First-principles data

PBEsol gives Mo₂WN (No. 194) a density of states within about 0.2 eV of the Fermi energy of 0.684 states/eV per atom.